PBEsol predicts that fischesserite (Ag3AuSe2) has a computed electronic gap between occupied and empty levels of 0.031 eV.